First-principles data

We ran r2SCAN-D4//ωB97X-D3(BJ) on the loss of F⁻ from MoF5(SH) on gas-phase electron attachment to leave neutral MoF4(SH) (remark: not checked against measurements) and found that its 0 K thermochemical threshold energy is 0.17 eV.

When the gas-phase dissociative electron attachment e⁻ + SiMe3(SMe) → SiMe2(SMe) + CH3⁻ is calculated with ωB97M-V//ωB97X-D3(BJ) (remark: not checked against measurements), the 0 K thermochemical threshold energy is 3.88 eV.

When the electron-attachment-induced fragmentation of vapor-phase SiH2Br2 into SiHBr2⁻ and neutral H is calculated with PBE0-D3(BJ)//ωB97X-D3(BJ) (remark: not checked against measurements), the 0 K thermochemical threshold energy is 1.15 eV.

When the loss of Cl⁻ from SiHCl2 on gas-phase electron attachment to leave neutral SiHCl is calculated with CCSD(T)//ωB97X-D3(BJ) (remark: not checked against measurements), the 0 K thermochemical threshold energy is -0.24 eV.